Calculated properties

compound	space group	system	theory	result
rhombohedral AlFeLa$_{2}$O$_{6}$	#148	-	PBEsol	unit cell dimension a 5.363 Å; unit cell dimension c 13.00 Å; density ρ 7.027 g/cm^3; mean NN distance 2.007 Å; shortest Al nearest-neighbour distance 1.888 Å; maximum distance from Al to its first-shell neighbors 1.888 Å
orthorhombic ordered Ba$_{0.5}$Sr$_{0.5}$HfO$_{3}$	#25	uniaxially strained by +1.2% along [001]	PBE	unit cell dimension a 4.168 Å; unit-cell parameter b 5.887 Å; unit cell dimension c 5.984 Å; density ρ 7.667 g/cm^3; mean NN distance 2.234 Å; shortest Ba nearest-neighbour distance 2.944 Å
rhombohedral ordered Hf$_{0.6}$Zr$_{0.4}$N	#166	uniaxially strained by -3% along [010]	PBE	unit cell dimension a 3.216 Å; unit cell dimension c 39.91 Å; density ρ 11.19 g/cm^3; mean NN distance 2.249 Å; shortest Hf nearest-neighbour distance 2.229 Å; maximum distance from Hf to its first-shell neighbors 2.282 Å
GeSnSi2O8	P3	-	PBE	unit cell dimension a 5.284 Å; unit cell dimension c 9.259 Å; density ρ 2.785 g/cm^3; mean NN distance 1.691 Å
Sn2S3Se	P3m1	-2% biaxial strain in the (0001) plane	PBE+D3(BJ)	unit cell dimension a 3.635 Å; unit cell dimension c 23.88 Å; density ρ 5.016 g/cm^3; mean NN distance 2.599 Å; shortest S nearest-neighbour distance 2.573 Å; maximum distance from S to its first-shell neighbors 2.576 Å
orthorhombic AuPd$_{2}$	#63	-	PBEsol	unit cell dimension a 3.932 Å; unit-cell parameter b 11.87 Å; unit cell dimension c 3.940 Å; density ρ 14.80 g/cm^3; mean NN distance 2.775 Å; shortest Au nearest-neighbour distance 2.772 Å
orthorhombic N$_{2}$NbV	#25	biaxially strained by +2.25% in the (001) plane	PBEsol	unit cell dimension a 2.811 Å; unit-cell parameter b 2.902 Å; unit cell dimension c 4.834 Å; density ρ 7.235 g/cm^3; mean NN distance 2.134 Å; shortest N nearest-neighbour distance 2.104 Å
MoReS$_{2}$Te$_{2}$	-	nanosheet, +1.2% uniaxial strain along the shortest lattice vector	PBEsol	unit cell dimension a 3.280 Å; unit-cell parameter b 5.717 Å; mean NN distance 2.484 Å; thickness between the outermost atoms 3.584 Å; shortest Mo nearest-neighbour distance 2.397 Å; maximum distance from Mo to its first-shell neighbors 2.466 Å
cubic Fe$_{24}$HfTi$_{4}$	#217	-	PBE	unit cell dimension a 8.936 Å
trigonal ordered NbWS$_{3.5}$Se$_{0.5}$	#156	-	PBE+D3(BJ)	unit cell dimension a 3.235 Å; unit cell dimension c 24.20 Å; density ρ 6.487 g/cm^3; mean NN distance 2.445 Å; shortest Se nearest-neighbour distance 2.573 Å; maximum distance from Se to its first-shell neighbors 2.573 Å
tetragonal As$_{3}$GaIn$_{2}$	#119	-	PBEsol	unit cell dimension a 4.198 Å; unit cell dimension c 17.92 Å; density ρ 5.510 g/cm^3; mean NN distance 2.555 Å
monoclinic ordered Al$_{0.25}$In$_{0.25}$Ga$_{0.5}$Sb	#6	biaxially strained by +0.8% in the (001) plane	PBE	unit cell dimension a 6.365 Å; unit-cell parameter b 4.505 Å
trigonal CCrNNb	#156	biaxially strained by +1% in the (11$\bar{2}$0) plane	PBE	unit cell dimension a 2.872 Å; unit cell dimension c 5.579 Å; density ρ 7.180 g/cm^3; mean NN distance 2.108 Å; shortest Cr nearest-neighbour distance 2.059 Å; maximum distance from Cr to its first-shell neighbors 2.100 Å
orthorhombic Ga$_{9}$Gd$_{2}$Rh$_{3}$	#63	-	PBE+U	unit cell dimension a 13.12 Å; unit-cell parameter b 7.624 Å; unit cell dimension c 9.585 Å
trigonal ordered In$_{0.5}$Ga$_{0.5}$Se$_{0.5}$Te$_{0.5}$	#156	-	PBE+D3(BJ)	unit cell dimension a 4.051 Å; unit cell dimension c 16.74 Å; density ρ 5.460 g/cm^3; mean NN distance 2.641 Å
orthorhombic AsGaIn$_{3}$N$_{3}$	#38	-	PBEsol	unit cell dimension a 3.646 Å; unit-cell parameter b 7.238 Å; unit cell dimension c 10.33 Å; density ρ 6.469 g/cm^3; mean NN distance 2.122 Å; shortest In nearest-neighbour distance 2.183 Å